First-principles data

Within r²SCAN+U, CsMgPuF6 in Imma is found to have a field gradient Vzz (Cs) of -5.97 ×10²¹ V/m², a field gradient's asymmetry (Cs) of 0.66, a quadrupole coupling size (Cs) of 0.495 MHz, a highest NQR line (Cs) of 0.101 MHz, a field gradient Vzz (Mg) of 1.45 ×10²¹ V/m² and a field gradient's asymmetry (Mg) of 0.40. Within r²SCAN+rVV10 shifted to the HSE06 gap, chalcopyrite In0.5Ga0.5Sb is found to have a calculated onset above band gap of 0.10 eV, an onset of direct absorption at 10 per μm of 1.85 eV, a direct absorption at 589 nm of 37 per μm and an efficiency of an ideal solar cell 0.5 μm thick by direct absorption of 16.4 %. Within DFT-r2SCAN, tetragonal Pt7Al2Sn in I4/mmm, no. 139 is found to have a nearest neighbours (Pt–Al) of 2.49 Å, a nearest neighbours (Pt–Pt) of 2.85 Å and a nearest neighbours (Pt–Sn) of 2.85 Å. Within r²SCAN+rVV10, orthorhombic C5H6O3 in P2_12_12_1, no. 19 is found to have an electron effective mass of 8.50 electron masses. Within DFT-r2SCAN, tetragonal Yb5Ag3 in I4/mcm, no. 140 is found to have a formation energy of -0.3 eV per atom. Within DFT-r2SCAN, CaZrNi2As2 in P63/mmc is found to have an absorption of a small sphere in water (400 to 700 nm) of 18 μm²/μm³ and an absorption of a small sphere in water (700 to 1350 nm) of 7.3 μm²/μm³. Within r²SCAN+rVV10, monoclinic Rb2LaPaSe4 in P2/m, no. 10 is found to have an electrons per atom (filled shells, Pa 5f) of 1.9, a band centre from the Fermi level (filled shells, Pa 5f) of -0.81 eV, an electrons per atom (filled shells, Se 4p) of 4.7 and a band centre from the Fermi level (filled shells, Se 4p) of -3.74 eV. rhombohedral SrCa8As6 in R-3, no. 148 was studied in r²SCAN+rVV10, where its bulk modulus equals 41 GPa. triclinic C18H16O6 in P-1, no. 2 was studied in r²SCAN+rVV10, where its nearest neighbours (C–H) equals 1.08 Å, its nearest neighbours (C–O) equals 1.23 Å and its nearest neighbours (C–C) equals 1.38 Å. orthorhombic LiAuCm4O8 in Cmmm, no. 65 was studied in DFT-r2SCAN, where its formation energy equals -2.8 eV per atom. tetragonal CaMn4Ga8 in I4/mmm, no. 139 was studied in DFT-r2SCAN, where its states at the Fermi level per eV per atom of its element (Ca 3d) equals 0.26, its states at the Fermi level per eV per atom of its element (Mn 3d) equals 0.70, its states at the Fermi level per eV per atom of its element (Ga 4s) equals 0.051 and its states at the Fermi level per eV per atom of its element (Ga 4p) equals 0.20. Mo2Ir3B5 in Imm2 was studied in DFT-r2SCAN, where its reflectance (450 nm) equals 53 %, its reflectance (550 nm) equals 53 %, its reflectance (633 nm) equals 54 % and its reflectance (650 nm) equals 55 %. rhombohedral Bi6SnO12 in R-3, no. 148 was studied in DFT-r2SCAN, where its site moments (Bi) equals 0.03 μB. rhombohedral Sr2Mg2Zn15 in R-3m, no. 166 was studied in DFT-r2SCAN, where its field gradient Vzz (Sr) equals 0.59 ×10²¹ V/m², its field gradient's asymmetry (Sr) equals 0.00, its quadrupole coupling size (Sr) equals 4.33 MHz, its highest NQR line (Sr) equals 0.722 MHz, its field gradient Vzz (Mg) equals 0.54 ×10²¹ V/m² and its field gradient's asymmetry (Mg) equals 0.00. Within r²SCAN+rVV10, monoclinic C13H8BrNOS in P2_1, no. 4 is found to have a quadrupole coupling size (N) of 3.54 MHz, a highest NQR line (N) of 3.12 MHz, a field gradient Vzz (S) of -19.5 ×10²¹ V/m², a field gradient's asymmetry (S) of 0.18, a quadrupole coupling size (S) of 32.7 MHz and a highest NQR line (S) of 16.4 MHz. tetragonal Sc5CSe4 in I4/m, no. 87 was studied in DFT-r2SCAN, where its states at the Fermi level per eV per atom of its element (Sc 3d) equals 0.82, its states at the Fermi level per eV per atom of its element (C 2p) equals 0.034 and its states at the Fermi level per eV per atom of its element (Se 4p) equals 0.042. Ta2Ga5 in P4/mbm was studied in DFT-r2SCAN, where its reflectance (450 nm) equals 50 %, its reflectance (550 nm) equals 53 %, its reflectance (633 nm) equals 54 % and its reflectance (650 nm) equals 55 %. Within DFT-r2SCAN, monoclinic Rb3LiPtO4 in C2/c, no. 15 is found to have a volume of 18 Å³ per atom. Within DFT-r2SCAN, TiAuIn in P63/mmc is found to have a states at the Fermi level per eV per atom of its element (Ti 3d) of 0.94, a states at the Fermi level per eV per atom of its element (Au 5d) of 0.11, a states at the Fermi level per eV per atom of its element (In 5s) of 0.022 and a states at the Fermi level per eV per atom of its element (In 5p) of 0.15. Within r²SCAN+rVV10, hexagonal Sr6PdSb2 in P-62m, no. 189 is found to have a quadrupole coupling size (Sb) of 0.876 MHz and a highest NQR line (Sb) of 0.263 MHz. rhombohedral scandium(III) formate (Sc(HCO2)3) in R-3c, no. 167 was studied in r²SCAN + SOC, where its valence spin splitting equals 0.00 meV, its valence spin splitting coefficient α equals 0.00 eV Å, its conduction spin splitting equals 0.00 meV and its conduction spin splitting coefficient α equals 0.00 eV Å. monoclinic Cs2Np2VSe6 in C2/m, no. 12 was studied in r²SCAN+rVV10, where its effective density of valence states at 300 K equals 4.9e+20 per cm³, its distance to the next valence band of its spin equals 0.04 eV and its distance to the valence top of the other spin equals 1.10 eV. RbCu2AuS2 in C2/m was studied in r²SCAN+rVV10, where its calculated least direct gap with spin-orbit coupling equals 1.66 eV. Within r²SCAN+rVV10 shifted to the HSE06 gap, hexagonal RbY2InSe4 in P-6m2, no. 187 is found to have a refractive index at 589 nm (across c) of 2.76 and a refractive index at 589 nm (along c) of 2.81.